First-principles data

ZnBe2Te3 [Cc] by HSE06 => volume 24.4 Å³/atom
tetragonal TlBrF [P4/mbm, #127] by HSE06+D3 => formation energy -1.27 eV/atom